Calculated properties

With r²SCAN+rVV10, we obtain for an N atom (in C10H24N3W; bonded to C and W, and to Ru of the surface; one of 2 alike) of reacted W(NtBu)2(NMe2)2 (split into C10H24N3W (on Ru) and C2H6N (on Ru)) on bare Ru(0001) slab (coverage 0.63 × 10¹⁴ cm⁻²) (remark: other products may be lower) a N-C bond distance of 1.47 Å, a N-W bond distance of 1.87 Å, an adsorbate–surface N–Ru bond length of 2.09 Å and a z coordinate relative to the highest non-hydrogen atom of the slab without adsorbate of 2.2 Å.
With r²SCAN+rVV10, we obtain for an N atom (in a molecule with no bond to the surface; bonded to 2 C and Zr; one of 4 alike) of intact adsorbed Zr(NEtMe)4 on amorphous SiO₂ with 4.1 Si-CH₃ groups/nm² (coverage 0.69 × 10¹⁴ cm⁻²) (remark: one small patch, and a learned potential made the glass) a N-C bond distance of 1.45 Å, a N-Zr bond distance of 2.07 Å and a z coordinate relative to the highest non-hydrogen atom of the slab without adsorbate of 0.4 Å.